With LDA, we obtain for a 2D form of Janus SnSSe (P3m1) (1 layer) (remark: doubtful) an EA of 5.58 eV.
With PBE, we obtain for the (100) surface of Al5P3As2 (Imm2) (5.9 Å film) an EA of 5.14 eV.
With PBE, we obtain for a (1 0 0)-oriented Ga6P3Sb2As surface (C2) (6.1 Å film) an EA of 4.57 eV.
With LAK, we obtain for a 2D form of 1T-SnSe2 (P-3m1) (4 layers) an EA of 5.09 eV. When SnSe2 (P-3m1) is measured, the electron affinity is 5.18 eV (n-type).
Calculations on a (1 1 0)-oriented MgZnO2 surface (P4/mmm) (4.2 Å film) with PBEsol yield an EA of 3.35 eV.
With HSE06@PBE, we obtain for a 2D form of B2O3 (R-3c) (4 layers) an EA of 1.87 eV.
Calculations on a (0 1 0)-oriented SnSiO4 surface (Cmmm) (6.4 Å film) with WC yield an EA of 6.27 eV.
With PBEsol, we obtain for a (11-20)-oriented YScO3 surface (P3m1) (3.5 Å film) an EA of 1.91 eV.